{"formula": "quartz (silicon(IV) oxide)", "sg": "P3221, #154", "case": "Ge–K complex (Ge_Si–K_i), charge +1", "xc": "DFT-r2SCAN", "QTAIM charge of a single Si atom 4.4 Å away from the defect centre [e]": 3.26}
{"formula": "Si(100)-p(2×2) (clean, buckled dimers)", "case": "surface Si atom (bonded to 3 Si, and to S of the adsorbate; 0.4 Å below the adsorbate-free surface's top heavy atom; one of 2 alike) beside intact adsorbed SF4, coverage 0.85 per nm²", "xc": "r2SCAN on r2SCAN+rVV10 geometries", "remark": "at best metastable, as a reacted form is lower", "net Bader charge of the silicon atom in the ground state [e]": 0.30, "Q_Bader of Si (final state, incl. core-hole charge) [e]": -0.93, "range (max − min) of Si 2p3/2 shifts over like atoms in the initial-state approximation [eV]": 0.12}